ωB97X-D3(BJ) predicts that gaseous VO(OiPr)⁺ (doublet, cation of: isopropoxooxovanadium) has a Hirshfeld charge q(V) of 1.07 e, a Hirshfeld (stockholder) charge of the terminal O directly attached to the central V of -0.21 e, an isopropoxide ligand charge (Hirshfeld) of 0.14 e, a spin population (Hirshfeld) of the vanadium atom of 1.06, a Hirshfeld spin population of the monatomic O ligand on the central V of -0.07 and an OiPr spin population (Hirshfeld) of 0.01.
ωB97X-D3(BJ) gives gaseous VOBr3 (name: tribromooxovanadium) a Hirshfeld charge q(V) of 0.37 e, a Hirshfeld charge q(O) of -0.21 e and a Hirshfeld atomic charge of each Br of -0.05 e.
ωB97X-D3(BJ) predicts that gaseous VO(NH2)3⁺ (doublet, cation of: triamidooxovanadium) has a Hirshfeld charge q(V) of 0.63 e, a Hirshfeld charge q(O) of -0.22 e, a q_min (Hirshfeld, one amido ligand) of 0.12 e, a highest Hirshfeld charge on an NH2 ligand of 0.35 e, a spin population (Hirshfeld) of the vanadium atom of -0.23 and a spin population (Hirshfeld) of the oxygen atom of 0.02.
ωB97X-D3(BJ) predicts that gaseous V(OMe) (name: methoxovanadium) has a Hirshfeld charge q(V) of 0.25 e, a Hirshfeld fragment charge of CH3O of -0.25 e, a spin population (Hirshfeld) of the vanadium atom of 3.96 and a Hirshfeld α − β electron population of the CH3O fragment of 0.04.
ωB97X-D3(BJ) gives gaseous VCl3I⁺ (singlet, cation of: trichloroiodovanadium) a Hirshfeld charge q(V) of 0.36 e, a Hirshfeld atomic charge of each Cl of 0.11 e and a Hirshfeld charge q(I) of 0.32 e.
ωB97X-D3(BJ) gives gaseous VI4 (name: vanadium tetraiodide) a Hirshfeld charge q(V) of 0.11 e, a Hirshfeld atomic charge of each I of -0.03 e, a spin population (Hirshfeld) of the vanadium atom of 1.07 and a per-atom I Hirshfeld spin population of -0.02.
ωB97X-D3(BJ) gives gaseous V(NEtMe)2 (name: bis(ethylmethylamido)vanadium) a Hirshfeld charge q(V) of 0.26 e, a Hirshfeld charge on each ethylmethylamido ligand of -0.13 e, a spin population (Hirshfeld) of the vanadium atom of 2.83 and a Hirshfeld spin population on each ethylmethylamido ligand of 0.09.
ωB97X-D3(BJ) gives gaseous V(O)H2⁻ (triplet, anion of: dihydridooxovanadium) a Hirshfeld charge q(V) of 0.02 e, a Hirshfeld charge q(O) of -0.50 e, a Hirshfeld atomic charge of each H of -0.26 e, a spin population (Hirshfeld) of the vanadium atom of 2.08, a spin population (Hirshfeld) of the oxygen atom of -0.09 and a per-atom H Hirshfeld spin population of 0.00.